With r²SCAN, we obtain for Ca3PdZn3 [C2/m] a plasma frequency ω_p of 3.60 eV, a v_F,rms of 4.66 ×10⁵ m/s, a ρ·λ of 19.9 ×10⁻¹⁶ Ω m², a lowest plasma frequency ω_p of 2.58 eV, a ħω_p (max) of 4.22 eV and a resistivity × MFP along the best axis of 14.8 ×10⁻¹⁶ Ω m².
With r²SCAN, we obtain for HfCo4Sn6 [I-42m] a plasma frequency ω_p of 2.78 eV, a v_F,rms of 3.48 ×10⁵ m/s, a ρ·λ of 23.0 ×10⁻¹⁶ Ω m², a lowest plasma frequency ω_p of 2.69 eV, a ħω_p (max) of 2.96 eV and a resistivity × MFP along the best axis of 20.1 ×10⁻¹⁶ Ω m².